First-principles data

rev-vdW-DF2 run on solid Hf(C8H14NO2)2(NEt2)2 (C8H14NO2 has SMILES COCCN=C(C)C=C(C)[O-]), hypothetical molecular crystal built by substitution into the Zr analogue's structure, P21/c, 4 f.u. per primitive cell finished: mass density = 1.521 g/cc, cell edge length parallel to the unique axis = 11.276 Å
DFT (PBEsol) run on amorphous Ti72Al18O10, melt-quenched (remark: a learned potential made the glass) finished: density (ρ) = 4.41 g/cc
r²SCAN+rVV10 run on wurtzite-type AlN containing 2.08 at.% substitutional arsenic on an anion basis, supercell of Al48N47As, σ_ij = 0 for all components finished: density ρ = 3.324 g/cc, ω_eff,⊥ of the polar phonons (⊥ c) = 668 cm-1, effective polar phonon frequency parallel to c = 607 cm-1
r²SCAN+rVV10 run on Ba-doped, O-deficient tetragonal Hf0.75Zr0.25O2 (P42/nmc) with Ba on 6.25% of cation sites and compensating vacancies on 3.12% of O sites, fully relaxed, single Hf23Zr7Ba2O62 SQS (remark: the tetragonal cell is distorted, and is tetragonal only on average) finished: density ρ = 9.171 g/cc, effective polar-mode frequency = 254 cm-1
DFT (PBEsol) run on TiSi2 (Fddd), randomly distributed substitutional F on Si sites, defect-to-lattice-site ratio 2.9:100, corresponding to 4% of the silicon positions finished: density ρ = 4.14 g/cc, volume change relative to the perfect crystal with the same number of lattice sites (uncertainty at least 0.5 percentage points) = 0.2 %
r²SCAN+rVV10 run on tetragonal (P42/nmc) Hf0.5Zr0.5O2 doped with Ca on 3.12% of the cation sites, with compensating vacancies on 1.56% and uncompensated vacancies on 1.56% of the O sites, fully relaxed, single Zr16Hf15CaO62 SQS finished: density ρ = 8.059 g/cc, effective polar-mode frequency = 183 cm-1
rev-vdW-DF2 run on solid Gd(thd)3(C7H10N2) (C7H10N2 has SMILES CN(C)c1ccncc1), molecular crystal (space group P21, 2 formula units/primitive cell), hypothetical packing transplanted from the Tb analogue finished: mass density = 1.336 g/cc, cell edge length parallel to the unique axis = 18.763 Å
r²SCAN+rVV10 run on ZrO2, tetragonal, S.G. P42/nmc, cation sites 6.25% Mg and 6.25% W, fully relaxed, single Zr28Mg2W2O64 SQS (remark: the tetragonal cell is distorted, and is tetragonal only on average) finished: density ρ = 6.134 g/cc, effective polar-mode frequency = 220 cm-1
DFT (PBEsol) run on Ru2Al3 (I4/mmm), anti-site disordering, long-range order parameter S = 0.90 (S = 1 fully ordered, S = 0 fully random), ferromagnetic starting moments (remark: relaxed without spin) finished: density ρ = 6.91 g/cc, volume change relative to the perfect crystal with the same number of lattice sites (uncertainty at least 0.5 percentage points) = 1.0 %
r²SCAN+rVV10 run on polar Pca2₁ phase of Hf0.75Zr0.25O2 with 6.25 cat.% Ti, fully relaxed, single Hf23Zr7Ti2O64 SQS finished: density ρ = 9.221 g/cc, effective polar-mode frequency = 300 cm-1
r2SCAN meta-GGA run on amorphous Hf41Si11N48 (remark: not checked against measurements; a learned potential made the glass) finished: density = 9.89 g/cm³, rough bulk modulus = 170 GPa
DFT (PBEsol) run on Al (Fm-3m), randomly distributed substitutional F on Al sites, concentration of 5.8 per 100 host sites (remark: many defects may have changed form on relaxing) finished: density ρ = 2.69 g/cc, volume change relative to the perfect crystal with the same number of lattice sites (uncertainty at least 0.5 percentage points) = 0.9 %